[DD-RSH-CAM] ZrO2 (zirconium(IV) oxide) in Pca2_1, No. 29, potassium in an interstitial position (remark: a lower state may be missing; the carriers may be the host's own; this method missed its lab check): (+/0) thermodynamic transition level above the valence band edge = 5.20 eV, (+/0) thermodynamic transition level below the conduction band edge = 1.27 eV
[DD-r2SCAN] wurtzite aluminium nitride, missing nitrogen atom, ground-state structure at each charge state q (remark: the spin is unsure; not checked against measurements): lowest principal value of the force dipole tensor at defect charge q = -1, Fermi level at the top of the valence band (positive when it dilates the crystal) = -4.9 eV, intermediate principal component of the defect elastic dipole in charge state -1, Fermi energy at the valence-band maximum, positive for a defect that expands the host = -0.4 eV, largest principal value of the elastic dipole tensor in charge state -1 with the Fermi level at the VBM (positive for lattice expansion) = 11.9 eV
[DFT-r2SCAN] PtAl2 (platinum dialuminide) in Fm-3m, No. 225, Cl at a vacancy trap on the Pt sublattice, Cl coordination: 8 Al, incl. E_f(V_Pt) vs. elemental Pt, Cl source: Cl2 gas (remark: not checked against measurements): solution energy without ZPE correction = 2.08 eV, ZPE-corrected solution energy = 2.08 eV
[ωB97X-D3(BJ)] the gas-phase reaction Hf(CH3)2Cp2 + cyclo[NHSiH2NHSiH2] → Hf(NHSiH2NHSiH2CH3)(CH3)Cp2, second reactant: a molecular model of a silazane ring of two Si; surface modeled: silicon nitride: Hirshfeld charge of the hafnium atom in the product = 0.56 e, Hirshfeld partial charge on Si at the reaction center of the product = 0.36 e
[rev-vdW-DF2//r2SCAN+rVV10] atomic O adsorbed on fluorinated hexagonal La2O3(0001), with 15.0 F per nm², θ = 0.83 nm⁻² (remark: not checked against measurements; the clean slab may have lower forms; one of several forms of this termination; the surface is metastable, as it has a lower form; a bond of the surface opens): adsorption energy, defined as E(adsorbate/surface) − E(surface) − E(free adsorbate) = -3.16 eV, E_ads (vs. ½ O2) = -0.08 eV
[r2SCAN+rVV10] H adsorbed on clean TiN(100), coverage 5.6 nm⁻², A = 0.71 nm² per surface cell (remark: a rebuilt layer, which a real surface needn't reach): broken backbonds per supercell = 3
[rev-vdW-DF2] oxygen adatom on the (111) surface of molybdenum: net Bader charge of the adsorbate = -1.13 e, work-function difference between the surface with and without the adsorbate, one adsorbate per 1.2 nm² = -0.01 eV, harmonic ν_max of the adsorbate = 473 1/cm
[r2SCAN+rVV10] α-cristobalite SiO2(101) at a surface fluorine density of 4.9 nm⁻², etch step (*O)2SiF2 + F(g) → (*O)SiF3 + *O• (F• breaking the Si-O back bond, from the Si side; once the site has reacted with 1 HF), A = 1.63 nm² per surface cell: ZPVE correction to the adsorption energy before reaction = 0.01 eV, ΔE_ZPE for the reaction, from isolated reactants to product = 0.03 eV
[DFT-r2SCAN] reduced-density amorphous InGaZnO4 (ρ = 5.53 g cm⁻³), O atom (bonded to 1 In, 1 Ga and 2 Zn; 3.35 Å from the defect) at an O vacancy holding one H (charge +1; as H on metal; the missing O was bonded to 2 In and 1 Zn; nearest metals In at 1.9 Å, In at 2.0 Å, In at 3.2 Å, Zn at 3.4 Å and In at 3.4 Å) (remark: not checked against measurements; a learned potential made the glass; includes a lasting rearrangement of the glass; without the cell's charged background, about 0.2 eV higher per unit of positive charge; with the core hole its sign may differ): initial-state contribution to the O 1s binding energy shift from the average over O atoms in the defect-free film = 0.65 eV, initial-state oxygen 1s core-electron binding energy minus that of the same atom without the defect = -0.03 eV
[DFT-r2SCAN] Al (aluminium) in Fm-3m, No. 225, under [110] uniaxial compressive stress: stored elastic energy at 12% strain in compression = 146.4 meV atom⁻¹
[rev-vdW-DF2] CH3C(O)CHC(CH2)O adsorbed on Rh(111): shortest adsorbate-to-substrate C–Rh bond distance = 2.13 Å, shortest adsorbate-to-substrate O–Rh bond distance = 2.05 Å, max. C-C bond length (adsorbate) = 1.50 Å, longest carbon-oxygen bond length in the adsorbate = 1.32 Å
[DFT-PBEsol] (101)[010] symmetric tilt grain boundary in C11b WSi2, uniaxial strain along the GB normal at 0 K with no lateral strain, 24-site bicrystal supercell, shortest dimension 3.2 Å, 12 Å between GBs, E_cut = 450 eV, zero strain at the clean bicrystal length, positive in tension (remark: not fully relaxed): σnn(ε = 15.75%) = 23.9 GPa, σnn(ε = 16.5%) = 26.9 GPa, σnn(ε = 18%) = 24.6 GPa